Within r2SCAN, monoclinic Zn4MoN4 in #14 is found to have a heat of formation of -0.2 eV per atom. SrNb2O5 in P21 was studied in r2SCAN, where its heat of formation equals -3.0 eV per atom. rhombohedral Zr8CrCo15 in #166 was studied in r2SCAN, where its heat of formation equals -0.2 eV per atom. Within r2SCAN, orthorhombic Mn3Fe4Pd in #69 is found to have a heat of formation of 0.1 eV per atom.